gaseous ZrMeF3, name: trifluoro(methyl)zirconium by ωB97X-D3(BJ) => vibrational zero-point energy 1.103 eV, lowest normal-mode frequency (harmonic) 65 1/cm, harmonic wavenumber of the highest-frequency mode 3121 1/cm
isolated neutral Sb–La atom pair, lowest electronic state found, head-on collision, by centre-of-mass energy by scalar-relativistic LDA (remark: not checked against measurements) => distance of closest approach at 1000 eV 0.741 Å, distance of closest approach at 3000 eV 0.534 Å
bare TiN(100) surface, reaction MoCl5 → MoCl4* + Cl* at a full inhibitor layer of ethanol (bound by EtOH → C2H5O* + ½ H2; 6.7 per nm²), 1.78 nm² cell, gas at 10 Pa by transition-state theory on rev-vdW-DF2//r2SCAN+rVV10 (remark: not checked against measurements; a product has no bond to the surface, and might desorb; an unconfirmed saddle; each molecule is taken to wait as the bound ion; with estimated vibrations) => log10(k_rev/s⁻¹) at 400 °C 4.8
monoclinic gallium oxide, interstitial lithium diffusion, path: the lowest for long-range travel along one line, charge +1 by HSE06 (remark: not checked against measurements) => migration energy barrier 0.35 eV, volume of migration, defined as +∂E_m/∂p 0.8 Å3, dE_m/dε for in-plane biaxial strain, (001) plane (ε > 0 in tension) -35 meV/%, strain sensitivity of the diffusion (migration) barrier, ∂E_m/∂ε, uniaxial stress along [100], tension positive -16 meV/%
isolated neutral O–Cu atom pair, lowest electronic state found, spin-unrestricted by scalar-relativistic r2SCAN => number of excess majority-spin electrons at a distance of 0.9 Å 1, number of excess majority-spin electrons at a distance of 1 Å 1, number of excess majority-spin electrons at a distance of 1.1 Å 1, number of excess majority-spin electrons at a distance of 1.2 Å 1, number of excess majority-spin electrons at a distance of 1.3 Å 1, number of excess majority-spin electrons at a distance of 1.4 Å 1
intermediate in the aqueous cleavage of the Ge-H bond of Ge(GeH3)F2-H (a cluster model of germanium) by HF, 3 further explicit waters, etchant at 1 mol/L, associative path; at this point: adduct by B3LYP-D4/C-PCM => distance between the central Ge and the leaving H 1.532 Å
gaseous S(O)H, name: hydridooxosulfur by ωB97M-V//ωB97X-D3(BJ) => E(cation//cation) − E(cation//neutral) -0.14 eV, energy of the relaxed anion relative to the anion at the neutral geometry -0.11 eV
4H-SiC (P63mc) with Te on 6.25% of the C sites (3.0×10²¹ cm⁻³), periodic array of neutral dopants, site beside 4 Si (hexagonal), at the undoped r2SCAN lattice, a competing form, moved to the site beside 4 Si (quasi-cubic), site symmetry 3m by r²SCAN (remark: not checked against measurements) => ΔE relative to the most stable form with 3m site symmetry 0.21 eV, mean NN distance d_NN of Te 2.353 Å, length of the shortest bond to tellurium 2.333 Å, longest Te nearest-neighbor bond length 2.360 Å, Te off-centering distance 0.03 Å
decomposition of adsorbed CH3CH2CH2 to adsorbed CH3CHCH2 and adsorbed H on the silicon-terminated (10-11) face of hexagonal MoSi2 by optB88-vdW//rev-vdW-DF2 (remark: the same calculation in rev-vdW-DF2 missed its lab check; the surface itself rearranges; the barrier may be too low, as DFT didn't follow the whole path) => E_TS − E_IS, with the adsorbed reactant as initial state 1.33 eV
reaction SiN(C(CH3)(NCH(CH3)2))(CH(CH3)2)* → iPr-amd* + Si* on Si-terminated CoSi2(111), iPr-amd: N,N'-diisopropylacetamidinate by harmonic transition-state theory on r2SCAN+rVV10//rev-vdW-DF2 (remark: the same calculation in rev-vdW-DF2 missed its lab check on barriers; a much lower path may exist) => decadic logarithm of the forward rate coefficient in s⁻¹ at 200 °C -5.5, decadic logarithm of the forward rate coefficient in s⁻¹ at 300 °C -2.3, decadic logarithm of the forward rate coefficient in s⁻¹ at 400 °C 0.0, log10 of the reverse reaction rate per site in s⁻¹ at unit coverages and 300 °C 2.6
ZrO2:Ce (Pca2₁, Ce on 12.5% of cation sites), stress-free, one quasi-random Zr28Ce4O64 cell, uniform polarization reversal with the polar and spacer layers swapping roles by PBEsol (remark: not checked against measurements) => activation barrier for ferroelectric switching 22.2 meV per formula unit, energy offset of the reversed-polarization state from the starting state, without dopant migration 4.7 meV per formula unit, half the switched polarization along c 47.8 μC/cm²
InGaZnO4 with an amorphous structure, O atom (bonded to 2 In and 1 Ga; 3.37 Å from the defect) at interstitial H (charge -1; as a hydroxyl; nearest metals Ga at 2.7 Å, In at 2.8 Å, In at 2.8 Å, Zn at 2.9 Å and In at 2.9 Å) by r²SCAN (remark: such values missed their lab check; a learned potential made the glass; it may ionize in a larger cell; metals trap two of the electrons, and in HSE06 such forms are almost never as stable as charge +1) => ¹⁷O quadrupolar coupling constant C_Q 4.47 MHz, quadrupole asymmetry parameter η 0.35
splitting of chemisorbed AlClI into adsorbed AlI and a chlorine adatom on Al-terminated Al3Ta(110) by harmonic transition-state theory on rev-vdW-DF2 (remark: this method missed its lab check on barriers; the surface itself rearranges) => log10 of the reverse reaction rate per site in s⁻¹ at unit coverages and 300 °C 12.3
single lead atom on free-standing graphene with a V2(555-777) defect by r2SCAN+rVV10 (remark: not checked against measurements) => through-sheet diffusion barrier from where the atom lands 8.55 eV
H at the Mo/TiN coincidence phase boundary, (110) plane of Mo against the Ti-terminated (111) plane of TiN, one solute atom per 0.98 nm², matched at 14:13 surface cells, rotated by 0.8°, TiN strained by 0.2% and -2.7% by RPBE (remark: the same calculation in r2SCAN missed its lab check; an idealized interface, with no sites tried inside the TiN) => effect of solute on work of separation, per solute atom, Rice-Wang (positive = cohesion-enhancing, negative = embrittling), TiN-side fracture surface carrying the solute -0.90 eV
chlorine-passivated Si(100)-2×1 surface with one chlorine atom on each dimer atom, etch step (*Si)2(*SiCl)Si• + SF6(g) → (*Si)2(*SiCl)SiF + SF5(g) (the dangling bond taking F from SF6), 1.18 nm² cell by r2SCAN+rVV10 (remark: this method missed its lab check on barriers; semilocal DFT tends to lower or remove radicals' barriers) => activation energy from the adsorbed state 0.35 eV, barrier height relative to the separated reactants 0.12 eV, E_a,rev (from adsorbed products) 1.88 eV, ΔE_overall (maximum of later-state minus earlier-state energy, incl. desorption) 0.35 eV
M-phase (P21/c) HfO2 (111) film with 5 layers of metal ions and vacuum on both sides, with 4 × (O replaced by 2 F) on each face per 49 Å² cell by r2SCAN on r2SCAN+rVV10 geometries (remark: not checked against measurements) => surface energy per unit area (mean of both faces, relative to the crystal and free HF and H2O at 0 K) -0.86 J/m^2, energy with respect to the bulk monoclinic (P21/c) phase and isolated HF and H2O molecules at 0 K -261.4 meV per cation, oxygen-to-fluorine substitution energy of the bare film per O replaced by 2 F (reactant HF, byproduct H2O, negative if favorable) -1.781 eV, absolute electrostatic potential energy difference between the vacuum regions on either side of the slab 0.00 eV
dissociation of Nb(cyclo[CCHCHCHCH])(CO)4* into Nb(CO)4* and cyclo[CCHCHCHCH]* on the Si-terminated NbSi2(10-12) surface by optB88-vdW//rev-vdW-DF2 (remark: this method puts whole depositions too far uphill; the surface itself rearranges) => energy change of the surface reaction, each species adsorbed on its own -0.72 eV
Ti substituted at the Ru position in non-crystalline Ru80P20, mean over sites by RPBE on r2SCAN geometries (remark: not checked against measurements; a learned potential made the glass) => E_sub with μ_Ti and μ_Ru set to the bulk elements -1.71 eV
elementary step BCl(ads) + H(ads) → HCl(ads) + B(ads) on Ir(111) by harmonic transition-state theory on RPBE//rev-vdW-DF2 (remark: only an estimate, as no saddle converged) => log₁₀(k_1/s⁻¹), forward step, per site with θ = 1 for each adsorbed reactant, T = 200 °C -6.8, log₁₀(k_1/s⁻¹), forward step, per site with θ = 1 for each adsorbed reactant, T = 300 °C -3.3, log₁₀(k_1/s⁻¹), forward step, per site with θ = 1 for each adsorbed reactant, T = 400 °C -0.8, log10 of the reverse reaction rate per site in s⁻¹ at unit coverages and 300 °C 12.7
gas-phase dissociative electron attachment e⁻ + PO(OMe) → P(OMe) + O⁻ by B2GP-PLYP-D3(BJ)//ωB97X-D3(BJ) (remark: not checked against measurements) => thermodynamic energy threshold E_thr at 0 K 5.66 eV
wurtzite Ga0.67Sc0.33N(0001) sandwiched between short-circuited Mo-terminated MoN(0001) electrodes, 8 cation planes thick, ordered alloy with zigzag chains of the rarer cation, NiAs-type MoN strained to fit the film, single domain by PBEsol on r2SCAN+rVV10 geometries (remark: not checked against measurements; an interface reacted) => electric field across the film thickness (negative when opposing the polarisation) 0.0 MV/cm
clean Ru(0001), S atom (bonded to 4 F, and to 2 Ru of the surface) of intact adsorbed SF4, coverage 0.99 per nm² by r2SCAN ΔSCF on r2SCAN+rVV10 geometries (remark: not checked against measurements; at best metastable, as a reacted form is lower) => S 2p3/2 CLS relative to S coordinated to 4 F in an isolated SF4 molecule, with the pre-adsorption surface work function added -5.97 eV, initial-state (IS) shift of the S 2p3/2 core-electron binding energy from that of S attached to 4 F in gaseous SF4, corrected by adding the adsorbate-free surface's work function -1.21 eV, relaxation contribution to the S 2p3/2 chemical shift relative to S bonded to 4 F in the free SF4 molecule, after addition of the adsorbate-free substrate's work function -4.76 eV
gas-phase ionizing electron–SiF3(NiPr2) collision yielding SiF3 + NiPr2⁺ + 2e (fragment ion rearranged) by r2SCAN-D4//ωB97X-D3(BJ) (remark: not checked against measurements) => thermodynamic energy threshold E_thr at 0 K 9.42 eV
zinc oxide, N_i center, net spin 2 μB at charge +1 and 1 μB at charge 0 by HSE06 (remark: from an extrapolated curve; such values missed their lab check) => ΔE_rel at q = 0, initial geometry q = +1 1.22 eV, Huang–Rhys factor in charge state 0, starting from the geometry of charge state +1 30
reaction [Cr(NH3)5(H2O)]³⁺ + NH3 ⇌ [Cr(NH3)6]³⁺ + H2O in aqueous solution by r2SCAN-D4/SMD//B3LYP-D4 with 12 explicit outer waters (remark: the same calculation in ωB97M-V/SMD missed its lab check; the method's mean absolute error on like measurements is 1.9 log units) => log₁₀ K_bind (25 °C) 1.6
an adlayer of Cp on Al-terminated θ-CuAl2(001), 1.46 nm² cell by RPBE//rev-vdW-DF2 (remark: not checked against measurements; the surface itself rearranges) => E_f per adsorbate at 4.8 nm⁻² (average, referenced to CH4(g) and H2(g)) 7.17 eV, E_f per adsorbate at 5.5 nm⁻² (average, referenced to CH4(g) and H2(g)) 7.60 eV
isolated neutral Sc–Zr atom pair, lowest electronic state found, classical scattering by the repulsive part of the potential, by centre-of-mass energy by scalar-relativistic PBE0 (remark: not checked against measurements) => transport cross section at 100 eV 4.01 Å², transport cross section at 300 eV 2.47 Å², transport cross section at 1000 eV 1.30 Å², transport cross section at 3000 eV 0.633 Å²
an isolated pair of neutral Kr and Ba atoms, lowest electronic state found, relative to the separate atoms by scalar-relativistic Hartree-Fock (remark: not checked against measurements) => pair interaction energy at an interatomic distance of 0.35 Å 7894.0 eV, pair interaction energy at an interatomic distance of 0.4 Å 5414.6 eV, pair interaction energy at an interatomic distance of 0.45 Å 3854.0 eV, pair interaction energy at an interatomic distance of 0.5 Å 2849.6 eV, pair interaction energy at an interatomic distance of 0.6 Å 1663.8 eV, pair interaction energy at an interatomic distance of 0.7 Å 1000.5 eV
amorphous ternary oxide containing indium and gallium in a mole ratio of 1 to 1, O atom (bonded to 1 In and 2 Ga; 3.54 Å from the defect) at an O vacancy (charge 0; the missing O was bonded to 2 In and 1 Ga; nearest metals In at 1.8 Å, In at 2.3 Å, Ga at 3.0 Å, Ga at 3.1 Å and Ga at 3.3 Å) by HSE06 on r2SCAN geometries (remark: such values missed their lab check; a learned potential made the glass) => ¹⁷O quadrupolar coupling constant C_Q 6.14 MHz
CO adsorbed on the chlorine-terminated Si0.5Ge0.5(100) surface with a (2×1) dimer reconstruction and a single Cl on each dimer atom, coverage 0.82 per nm², intact by rev-vdW-DF2//r2SCAN+rVV10 (remark: not checked against measurements; one random arrangement of the alloy) => adsorption energy (negative if bound) -0.09 eV
gas-phase dissociative ionization e⁻ + SiF3(NHMe) → SiF3⁺ + NHMe + 2 e⁻ by B2GP-PLYP-D3(BJ)//ωB97X-D3(BJ) (remark: not checked against measurements) => thermodynamic energy threshold E_thr at 0 K 13.87 eV